Calculated properties

Q: What does HISS give for a (0 1 0)-oriented surface of YWN3 (No. 26) (film thickness 5.9 Å)?
A: The calculated direct band gap is 3.446 eV.

Q: What does r²SCAN give for Ga substituting for Ge in BaMg2Zn2Ge2 (No. 166) (substitution level 1/8)?
A: The energy of substitution is 0.05 eV.

Task: estimate the optB88-vdW result for CuMn5S8 (No. 119).
Answer: D(E) averaged from about 0.4 eV below to about 0.4 eV above E_F 0.686 states/eV per atom, degree of spin polarisation around E_F -41.60 % and maximum site-projected spin moment 3.391 μ_B

Task: estimate the DFT-LDA result for I substituting for Te (site 3 of 3) in Sc5GeTe5 (No. 2) (substitution level 1/15).
Answer: D(E) averaged from about 0.4 eV below to about 0.4 eV above E_F 0.367 states/eV per atom

Task: estimate the r²SCAN+D3(BJ) result for a two-dimensional crystal of WMoSSe3 (No. 11) (1-layer slab).
Answer: calculated VBM–CBM gap 1.69 eV

Task: estimate the GGA-PBEsol result for a (11-20)-oriented surface of RbKCd2As2 (No. 164) (film thickness 9.0 Å).
Answer: calculated direct band gap 0.767 eV

Task: estimate the MACE-MPA-0+D3(BJ) (machine-learned potential) result for HfSnPtSe6 (Cm).
Answer: Voigt–Reuss–Hill shear modulus 19.20 GPa, E_VRH 49.24 GPa and Hill-averaged Poisson ratio 0.282

Task: estimate the r²SCAN+D4 result for Mg substituting for Cu in CuSbF6 (No. 163) (substitution level 1/6).
Answer: D(E) averaged from about 0.4 eV below to about 0.4 eV above E_F 0.145 states/eV per atom

Q: What does GGA-PBEsol give for a (0 1 0)-oriented surface of Cd3ZnSe3Te (No. 8) (film thickness 6.4 Å)?
A: The calculated direct band gap is 1.793 eV.

Q: What does r²SCAN+D4 give for a (0 1 0)-oriented surface of Cd3HgS3Se (No. 8) (film thickness 10.4 Å)?
A: The calculated VBM–CBM gap is 1.69 eV.

Task: estimate the GGA-PBEsol result for a neutral Ga-on-Pd antisite in MgRhPdGa (No. 216) (cell size N_atoms = 32).
Answer: D(E) averaged from about 0.4 eV below to about 0.4 eV above E_F 0.428 states/eV per atom

Task: estimate the r²SCAN result for PtCo3Ge4 (No. 6).
Answer: average nearest-neighbor distance around Co (CN = 10) 2.589 Å

Task: estimate the r²SCAN+rVV10 result for a sheet of NaAlP2Se6 (C2) (1 layer).
Answer: calculated direct band gap 2.735 eV

Task: estimate the vdW-DF-cx result for the (100) surface of HfCoSi3 (Cmmm) (7.6 Å film).
Answer: WF 4.49 eV

Q: What does r²SCAN give for a neutral Sn vacancy in Ti5Ga2Sn (Fmmm) (32-atom cell)?
A: The D(E) averaged from about 0.4 eV below to about 0.4 eV above E_F is 1.006 states/eV per atom.

Task: estimate the HISS result for the (110) surface of Ti2TaBi (P4/mmm) (9.8 Å film).
Answer: WF 4.28 eV

Task: estimate the GGA-PBEsol result for Ir2Co (No. 139).
Answer: D(E) averaged from about 0.2 eV below to about 0.2 eV above E_F 1.151 states/eV per atom, average electron speed at the Fermi level 4.576 10⁵ m/s, degree of spin polarisation around E_F -7.60 % and maximum site-projected spin moment 1.161 μ_B

Q: What does SevenNet-l3i5 (machine-learned potential) give for Na6H2ClF3 (No. 8)?
A: The cell volume per atom is 15.0 Å^3/atom.

Task: estimate the r²SCAN result for a (1 0 0)-oriented surface of Li4CuNBr2 (No. 71) (film thickness 5.5 Å).
Answer: surface energy γ 0.85 J m-2

Task: estimate the HSEsol result for the (100) surface of SrPdAl3 (I4mm) (6.5 Å film) (remark: doubtful).
Answer: D(E) averaged from about 0.2 eV below to about 0.2 eV above E_F 0.375 states/eV per atom

Task: estimate the HSE result for Cr substituting for W (site 1 of 2) in W2TiMoTe8 (No. 156) (substitution level 1/6).
Answer: D(E) averaged from about 0.4 eV below to about 0.4 eV above E_F 0.106 states/eV per atom, M_tot per cell 0.063 μ_B and maximum site-projected spin moment 3.035 μ_B

Task: estimate the HSE result for a (1 1 0)-oriented surface of post-perovskite CaIrO3 (film thickness 12.1 Å) (remark: doubtful).
Answer: ionization potential (IP) 5.58 eV

Q: What does r²SCAN+rVV10 give for Na substituting for Al (site 1 of 2) in CaAl2O4 (P21/m) (1 in 8)?
A: The energy of substitution is 8.93 eV.

Task: estimate the GGA-PBEsol result for a neutral Sn-on-Au antisite in NiAuSn4 (No. 123) (pure-element reservoirs, 24-atom supercell).
Answer: defect formation enthalpy ΔH_f 1.22 eV